zincblende silicon carbide, Nb(C), atoms exchanged with reservoirs of the pure elements by rev-vdW-DF2 with HSE06 band edges (remark: not converged with the cell's size; not checked against measurements) -> energy of defect formation with the Fermi level at the gap centre 7.34 eV, most stable charge state with the Fermi level at midgap 1 e
slab model of the orthorhombic Pca21 HfO2 (101) surface (free-standing, 8 cation layers), polar axis along c, 3 O per surface replaced by 2 F each, per 36 Å² cell by r2SCAN+rVV10 (remark: the same calculation in HSE06 missed its lab check; it may have no barrier to the lower form; only metastable; the k-mesh can miss a band edge) -> bulk-referenced ionization potential of the positively polarized surface 8.89 eV, E_vac − E_VBM(bulk) at the negative polar surface 10.47 eV
the first intermediate in the aqueous cleavage of the Si-H bond of SiHF2-H by HF2⁻, 3 further explicit waters, etchant at 1 mol/L, associative path; at this point: adduct by B3LYP-D4/C-PCM -> Si(central)–H(leaving) bond length 1.477 Å
H/Si(110) surface, H-covered everywhere but the reaction site, reaction SnCl2(g) → SnCl2* (addition to dangling bonds; the Sn atom bridges the two sites) at two bonded surface atoms (bare Si and bare Si), surface supercell of 1.25 nm² by rev-vdW-DF2//r2SCAN+rVV10 (remark: r2SCAN+rVV10 missed its lab check on barriers; a barrierless path may exist; a lower path may exist) -> barrier height referenced to the adsorbed state 0.22 eV, saddle-point energy relative to the separated reactants -0.74 eV, energy barrier of the reverse step 0.16 eV
cyclo[CH2CH2CHCHCH] adsorbate on IrSi(011) with Si termination (axes b < a < c) by rev-vdW-DF2 -> adsorbate net charge from Bader charge analysis -1.23 e, adsorbate-induced work function change, one adsorbate per 1.57 nm² -0.29 eV, wavenumber of the stiffest harmonic adsorbate mode 2991 1/cm
methylated a-SiO2 (SiOCH model) with 2.8 Si-CH3 and 1.4 OH per nm², reaction O-H* + MoCp2H2 → O-MoH(C5H5)2* + H2 (MoCp2H2 = bis(cyclopentadienyl)dihydridomolybdenum), supercell area of 1.45 nm² by optB88-vdW//r2SCAN+rVV10 (remark: not checked against measurements; one patch of a glass that a learned potential made; the slab may have a lower form) -> ΔE, separated reactants → adsorbed products -0.93 eV, overall energy change of reaction from isolated reactants to isolated products -0.82 eV, desorption energy of the gaseous by-product 0.11 eV
hcp Ru(0001) / 3 atomic planes of Ta-terminated rock-salt TaN(111) / CsCl-type NiAl(110) junction, written from the bottom layer up, lattice-matched with 21:16:11 surface cells, strains up to 2.9%, close-packed rows misoriented by 11° at the lower interface and 11° at the upper by r2SCAN meta-GGA (remark: this method missed its lab check; an idealized interface) -> interfacial work of adhesion between TaN and the underlying Ru 5.65 J/m2, W_adh of the upper NiAl on TaN 4.17 J/m2
adsorbed Si2H6 on a fluorinated monoclinic ZrO2 (-111) surface carrying 18.0 F atoms per nm², undissociated, 0.75 molecules/nm² by r2SCAN+rVV10 (remark: the surface is metastable, as it has a lower form) -> adsorption-induced vacuum level shift -0.42 eV
ZrPdSb (Pnma), DFT-r2SCAN optimised structure, b_0 < a_0 < c_0 by r2SCAN + spin-orbit coupling + Boltzmann transport with a constant relaxation time (remark: the same calculation in r2SCAN missed its lab check on Hall coefficients for a constant mean free path) -> ordinary R_H at 295 K (H ∥ a, low-field limit, negative if electron-like) 10.8 ×10⁻¹⁰ m³/C, ordinary Hall coefficient for B ∥ b and ω_cτ ≪ 1 at 295 K (R_H < 0 for electrons) 3.08 ×10⁻¹⁰ m³/C, ordinary part of the weak-field Hall coefficient at 295 K for H//c (R_H < 0 if electron-like) 6.60 ×10⁻¹⁰ m³/C, direction-averaged ordinary low-field Hall coefficient R_H at 295 K (negative for electrons) 6.84 ×10⁻¹⁰ m³/C
an O vacancy holding one H in amorphous In-Zn oxide (In:Zn = 1:3) by HSE06 (relaxed in HSE06) (remark: a learned potential made the glass; not checked against measurements; the RPA puts such levels lower in energy; some of its traps are shallow in r2SCAN, and may ionise in a larger cell) -> standard deviation among sites of the thermodynamic charge transition level (+1/-1) 0.25 eV, standard deviation of the (+1/-1) charge transition level over sites, after any downhill hop in each charge state 0.26 eV
clean ruthenium (0001) surface, reaction [C2H2O2]H* + RuO4 → [C2H2O2]ORuO2(OH)* at a full inhibitor layer of acetic acid (bound by AcOH → C2H3O2* + ½ H2; 7.6 per nm²), supercell area 1.57 nm², p_gas = 10 Pa by transition-state theory on rev-vdW-DF2//r2SCAN+rVV10 (remark: not checked against measurements; each molecule is taken to wait as the bound ion; from a constrained structure, not a true saddle; the adsorbed precursor is ionized, so this holds only at about one per cell; with estimated vibrations) -> Arrhenius E_a of the reaction from the adsorbed state at 250 °C 1.32 eV, common logarithm of the forward reaction rate coefficient (per second, from the adsorbed state) at 250 °C -1.4, log10 of the one-way (forward) rate per site in s⁻¹ at 250 °C, with no reverse reaction -3.6
rhombohedral LN (R3c), Cl(O) by r2SCAN meta-GGA -> Bader charge of the Cl atom in charge state +1 -0.69 e
the gas-phase dissociative electron attachment e⁻ + As(NH2) → As⁻ + NH2 by B2GP-PLYP-D3(BJ)//ωB97X-D3(BJ) (remark: not checked against measurements; a ground state's spin is unsure) -> thermochemical threshold E_th(0 K) 1.87 eV
one Li atom on free-standing graphene with a Stone-Wales defect, where it lands by r2SCAN+rVV10 -> net atomic charge of Li from Bader analysis 0.92 e, minimum Li–C distance 2.18 Å
reaction HfI4(g) + Si2H6(g) → Hf(SiH3)I3(g) + SiH3I(g) by PW6B95-D3(BJ)//ωB97X-D3(BJ) (remark: not checked against measurements; the saddle lies below the separated products) -> ΔH‡ (298 K, singlet path, vs. separated reactants) 108.6 kJ/mol
amorphous SiOC (9 at.% C, no H, modeled as Si42C10O64), reaction Si-O + HF → Si-F + H-O of one molecule with one Si-O bond, for one representative 1.63 Å Si–O bond, attacked Si coordinated by 4 O, leaving O by 2 Si, Si–O–Si angle 134° by transition-state theory on r2SCAN+rVV10 (remark: not checked against measurements; the glass is a bond-switching model; may be several orders of magnitude too high; the attacked bond doesn't fully break; no tunnelling or back reaction) -> log10 rate coefficient (s⁻¹, molecule already at the bond, 25 °C) -5.8, reaction rate per bond at 25 °C in equilibrium with a gas reservoir at 1 bar (log10 of the value in s⁻¹) -6.5
amorphous Si3N4 with surface densities of 4.3 NH2 and 4.3 NH per nm², reaction N-[C4H8O]* + Ru(EtCp)(dmpd) → N-Ru(EtCp)* + [C4H8O]dmpd* (Ru(EtCp)(dmpd) = (2,4-dimethylpentadienyl)(ethylcyclopentadienyl)ruthenium) at a full inhibitor layer of butanal (bound by butanal → C4H8O*; 0.9 per nm²), supercell area of 1.16 nm² by r2SCAN+rVV10 (remark: not checked against measurements; from a constrained structure, not a true saddle; its edge-sharing tetrahedra may be unusually reactive; one patch of a glass that a learned potential made; the slab has a lower form) -> E_TS − E(separated reactants) 5.48 eV
reaction Cu(hfac)* + H* → Cu* + Hhfac* on Al-terminated θ-CuAl2(001), Hhfac: hexafluoroacetylacetone (enol), hfac: hexafluoroacetylacetonate by harmonic transition-state theory on r2SCAN+rVV10//rev-vdW-DF2 (remark: the same calculation in rev-vdW-DF2 missed its lab check on barriers; a lower path, on which other bonds change too, may exist) -> log₁₀(k_1/s⁻¹), forward step, per site with θ = 1 for each adsorbed reactant, T = 200 °C -4.1, log₁₀(k_1/s⁻¹), forward step, per site with θ = 1 for each adsorbed reactant, T = 300 °C -1.1, log₁₀(k_1/s⁻¹), forward step, per site with θ = 1 for each adsorbed reactant, T = 400 °C 1.0
gaseous RuBr2(CO), name: dibromo(carbonyl)ruthenium by ωB97M-V//ωB97X-D3(BJ) -> Ru 4d character of the excess-electron orbital in the relaxed anion 81 %, Ru 5s character of the excess-electron orbital in the relaxed anion 14 %, rms radius of the added electron's orbital at the anion equilibrium geometry 1.3 Å
amorphous InGaZnO4 quenched at 270 K/ps, H atom (of a hydroxyl; nearest O at 0.977 and 2.14 Å; its O has In at 2.10 Å (which has 6 O), In at 2.13 Å (5 O)) at an O vacancy holding two H (charge +2; as one H on metal and a hydroxyl; the missing O was bonded to 3 Zn; nearest metals Zn at 1.8 Å, Zn at 2.2 Å, Zn at 2.5 Å, Zn at 3.2 Å and In at 3.7 Å) by LAK on r2SCAN geometries (remark: such values missed their lab check, which had only other elements; a learned potential made the glass) -> ²H C_Q 0.262 MHz, EFG tensor asymmetry 0.07
one added water molecule (whole or as two hydroxyls) in amorphous In-Zn oxide (In:Zn = 5:1), at a site beside a void where it rests at charge 0 as two hydroxyls, with O bonded to Zn at 2.00 Å, In at 2.27 Å, In at 2.28 Å, and O bonded to Zn at 2.10 Å, In at 2.20 Å, In at 2.22 Å by HISS (remark: a learned potential made the glass; not checked against measurements, and a related check on crystals missed; one site in one model) -> relative energy of the two-OH form (intact molecule taken as zero) -1.05 eV
aqueous-phase reaction of Sb(OH)2(OSb(OH)2) with H2O to give two molecules of Sb(OH)3, 1 molar in pure water, molecules treated as undissociated, explicit solvent omitted by PBE0-D3(BJ)/SMD//B3LYP-D4 (remark: checked against only a few measurements) -> ΔG_rxn at 25 °C -2.1 kJ/mol
gas-phase dissociative ionization e⁻ + Fe(acac)2 → Fe(acac)⁺ + acac + 2 e⁻, acac: acetylacetonato by B2GP-PLYP-D3(BJ)//ωB97X-D3(BJ) (remark: not checked against measurements) -> thermochemical threshold E_th(0 K) 11.16 eV
the gas-phase dissociation MoCl2(NH2) → MoCl(NH2) + Cl by CCSD(T)//ωB97X-D3(BJ) (remark: not checked against measurements) -> BDE(0 K) 4.16 eV